Computed values

According to r2SCAN+rVV10, a substrate-free ultrathin film of anatase-type TiO2 (parent space group I41/amd, (100) orientation, 8 cation layers) (2×1 supercell, 3 × (O adsorbed as peroxide) per 72 Å² cell on each surface) (remark: not checked against measurements) has a mean surface M–(μ_2-O) bond distance of 1.83 Å, a Bader partial charge averaged over surface oxygen atoms bridging 2 cations of -1.02 e, a mean surface M–(μ_3-O) bond distance of 1.98 Å, a Bader partial charge averaged over surface oxygen atoms bridging 3 cations of -1.21 e, a mean bond length of peroxide O bound to 1 cation (at the surface) of 1.84 Å and a mean Bader charge of peroxide O bound to 1 cation (at the surface) of -0.48 e.

At the r2SCAN+rVV10 level, a freestanding (001)-oriented Hf0.5Zr0.5O2 thin film 3 cation layers thick, cut from the ferroelectric orthorhombic Pca2_1 phase (polar direction c, Hf/Zr/Hf/Zr plane sequence, 1×2 slab cell, O²⁻ addition (positive face) and removal (negative face), 1 of each per 53 Å² cell) (remark: not checked against measurements; it may have no barrier to the lower form; only metastable) shows a mean d(M–O_2c) at the P⁺ surface of 1.97 Å, a mean Bader partial charge on oxygen atoms bridging 2 cations at the face toward which the polarization points of -1.23 e, a mean d(M–O_4c) at the P⁺ surface of 2.25 Å and a mean Bader partial charge on oxygen atoms bridging 4 cations at the face toward which the polarization points of -1.35 e.